According to HSE06, the C_Si-B_Si associate in beta-trisilicon tetranitride in P63/m, hexagonal (q = 0, S = 1/2, approximately C1 symmetry) has a net unpaired spin on all boron atoms combined of 0.00 electrons, a net unpaired spin on all carbon atoms combined of 0.00 electrons, a net unpaired spin on all nitrogen atoms combined of 0.98 electrons and a net unpaired spin on all silicon atoms combined of 0.02 electrons.
At the r2SCAN level, Ta at the Σ9 symmetric tilt grain boundary with [1-10] tilt axis and (221) habit plane in fcc Cu (replacing the least crowded copper atom, one solute atom for every 0.77 nm²) (remark: this method missed its lab check) shows an energy change on moving the solute from a substitutional site in bulk Cu to the segregation site of -0.31 eV.
At the r2SCAN+rVV10 level, an inhibitor layer of hexanethiol (bound by HexSH + OH* → C6H13S* + H2O) on a-Al2O3 slab with 7.2 surface OH per nm² (supercell area of 1.11 nm²) (remark: this method missed its lab check on layers' densities and losses; one patch of a glass that a learned potential made; the slab has a lower form) shows a reaction energy per additional molecule on increasing the coverage from 0 to 0.9 nm⁻² of -0.14 eV, a reaction energy per additional molecule on increasing the coverage from 0.9 to 1.8 nm⁻² of -0.05 eV, a reaction energy per additional molecule on increasing the coverage from 1.8 to 2.7 nm⁻² of -0.04 eV, a reaction energy per additional molecule on increasing the coverage from 2.7 to 3.6 nm⁻² of 0.12 eV, a reaction energy per additional molecule on increasing the coverage from 3.6 to 4.5 nm⁻² of -0.07 eV and a reaction energy per additional molecule on increasing the coverage from 4.5 to 5.4 nm⁻² of 0.86 eV.
According to harmonic transition-state theory on r2SCAN+rVV10//rev-vdW-DF2, the reaction SiI* → I* + Si* on Si-terminated hexagonal MoSi2(10-11) (remark: the same calculation in rev-vdW-DF2 missed its lab check on barriers; the barrier may be too low, as DFT didn't follow the whole path) has a log10(k1/s⁻¹), forward step, T = 200 °C of 7.3, a log10(k1/s⁻¹), forward step, T = 300 °C of 8.2 and a log10(k1/s⁻¹), forward step, T = 400 °C of 8.8.